Calculations on the gas-phase reaction HfEt4 + NH3 → HfEt3(NH2) + C2H6 with r2SCAN-D4//PBE0-D3(BJ) (remark: not checked against measurements; the barrier from the reactants' complex may be much higher) yield a Δ‡H (one step, 298 K, from separated reactants) of 13.2 kJ mol⁻¹.